First-principles data

Calculations on T2-MgAl₂C₂ with r2SCAN yield an ε∞ (r2SCAN) of 7.26.

Calculations on InSbSe (space group Pm) with r2SCAN yield an ε∞ (r2SCAN) of 7.80.

Calculations on SrCuScS₃ (space group Cmcm, No. 63) with r2SCAN yield an ε∞ (r2SCAN) of 6.80.

With r2SCAN, we obtain for ordered MgSe₀.₅S₀.₅ (space group Pmmn, No. 59) an ε∞ (r2SCAN) of 5.38.